low-density a-InGaZnO4 model with ρ = 5.53 g·cm⁻³, In atom (bonded to 5 O at 2.06 to 2.19 Å), melt-quench model no. 8, without defects by DFT (r2SCAN) (remark: such values missed their lab check, which had only other elements; a learned potential made the glass) => ¹¹⁵In nuclear quadrupole coupling constant (C_Q) 204 MHz, quadrupolar asymmetry parameter η_Q 0.86